Computed values

[r2SCAN + spin-orbit coupling] Cd1 Cu2 Ge1 S1 Te3 in Cm (remark: The undoped crystal's own electrons and holes change the coefficient by 10 μV/K or more up to 10¹⁸ per cm³ at 300 K, up to 10¹⁹ at 600 K and up to 10²⁰ at 900 K, and the second set's often at heavier doping and lower temperature too. Those values, of which some even have their sign reversed, hang on the gap, and on giving electrons and holes the same relaxation time. r2SCAN usually makes a gap too narrow. HSE06 gives these bands a gap of 0.66 eV): undoped conductivity over relaxation time (best conducting, 300 K) = 0.067 ×10¹⁸ per Ω m s, undoped conductivity over relaxation time (best conducting, 600 K) = 0.77 ×10¹⁸ per Ω m s, undoped conductivity over relaxation time (best conducting, 900 K) = 2.3 ×10¹⁸ per Ω m s, undoped conductivity over relaxation time (second, 300 K) = 0.043 ×10¹⁸ per Ω m s, undoped conductivity over relaxation time (second, 600 K) = 0.52 ×10¹⁸ per Ω m s, undoped conductivity over relaxation time (second, 900 K) = 1.7 ×10¹⁸ per Ω m s
[r2SCAN+rVV10] Ba4 Ca1 Se5 in R-3m: vibrational free energy (50 K) = 19 meV/atom, vibrational free energy (100 K) = 12 meV/atom, vibrational free energy (200 K) = -15 meV/atom, vibrational free energy (298 K) = -54 meV/atom, vibrational free energy (600 K) = -219 meV/atom, vibrational free energy (1000 K) = -498 meV/atom
[r2SCAN + spin-orbit coupling] K3NaP2O6F2 in P-3m1, holes: Seebeck coefficient at 300 K (doping 1e+18 per cm³) = 664 μV/K, Seebeck coefficient at 300 K (doping 1e+19 per cm³) = 465 μV/K, Seebeck coefficient at 300 K (doping 1e+20 per cm³) = 269 μV/K, Seebeck coefficient at 300 K (doping 1e+21 per cm³) = 102 μV/K
[HSE06 + spin-orbit coupling] Zn2TiO4 in Imma, holes: highest power factor over relaxation time (300 K) = 6.1 ×10¹⁰ W/(m K² s), highest power factor over relaxation time (600 K) = 19 ×10¹⁰ W/(m K² s), highest power factor over relaxation time (900 K) = 35 ×10¹⁰ W/(m K² s)
[DFT (r2SCAN)] Cs1 O8 S2 Tl1 in P-3: highest phonon frequency = 1252 cm-1, mean phonon frequency = 447 cm-1, Debye temperature of the mean phonon frequency = 858 K, widest phonon gap = 341 cm-1, zero point energy = 83.2 meV/atom, isochoric specific heat at 298 K = 0.385 J/(g K)
[HSE06 + spin-orbit coupling] Ge2 S1 Se1 in P2_1/m, mobile electrons: Seebeck coefficient at 600 K (doping 1e+18 per cm³) = -663 μV/K, Seebeck coefficient at 600 K (doping 1e+19 per cm³) = -465 μV/K, Seebeck coefficient at 600 K (doping 1e+20 per cm³) = -268 μV/K, Seebeck coefficient at 600 K (doping 1e+21 per cm³) = -90 μV/K
[HSE06 + spin-orbit coupling] ZnBeTe2 in I-42d, holes: highest power factor over relaxation time (300 K) = 5.6 ×10¹⁰ W/(m K² s), highest power factor over relaxation time (600 K) = 16 ×10¹⁰ W/(m K² s), highest power factor over relaxation time (900 K) = 31 ×10¹⁰ W/(m K² s)
[r2SCAN+U] Fe2 In1 O6 Sn1 in P1: rms displacement at 298 K (Sn, a) = 0.059 Å, rms displacement at 298 K (Sn, b) = 0.059 Å, rms displacement at 298 K (Sn, c) = 0.061 Å, rms displacement at 298 K (O, a) = 0.072 Å, rms displacement at 298 K (O, b) = 0.073 Å, rms displacement at 298 K (O, c) = 0.078 Å
[r2SCAN+U] CeMn(AsO4)2 in I-4m2: mean phonon frequency (Ce) = 165 cm-1, mean phonon frequency (Mn) = 143 cm-1, mean phonon frequency (As) = 326 cm-1, mean phonon frequency (O) = 431 cm-1
[DFT (r2SCAN)] Ag2MgTiS4 in I-4, at 300 K: cubic forces at classical thermal displacements percent of harmonic = 23, four phonon percent of heat carrying phonons scattering = 35, tunnelling percent of conductivity = 24
[r2SCAN + spin-orbit coupling] yttrium carbodiimide in C2/m, p-type transport: Seebeck coefficient at 300 K (doping 1e+18 per cm³) = 631 μV/K, Seebeck coefficient at 300 K (doping 1e+19 per cm³) = 433 μV/K, Seebeck coefficient at 300 K (doping 1e+20 per cm³) = 238 μV/K, Seebeck coefficient at 300 K (doping 1e+21 per cm³) = 74 μV/K
[DFT (r2SCAN)] Ir3Si in I4/mcm: plasma energy (a) = 2.5 eV, plasma energy (c) = 2.8 eV